DFT results

compound & symmetry & system & theory & remark & Seebeck coefficient at 600 K (doping 1e+18 per cm³) [μV/K] & Seebeck coefficient at 600 K (doping 1e+19 per cm³) [μV/K] & Seebeck coefficient at 600 K (doping 1e+20 per cm³) [μV/K] & Seebeck coefficient at 600 K (doping 1e+21 per cm³) [μV/K] \\
\hline
c-Zr3N4 & I-43d & electrons & r2SCAN+SOC & The undoped crystal's own electrons and holes change the coefficient by 10 μV/K or more up to 10¹⁸ per cm³ at 900 K, and the second set's often at heavier doping and lower temperature too. Those values hang on the gap, and on giving electrons and holes the same relaxation time. r2SCAN usually makes a gap too narrow. HSE06 gives these bands a gap of 1.53 eV & -531 & -335 & -154 & -46 \\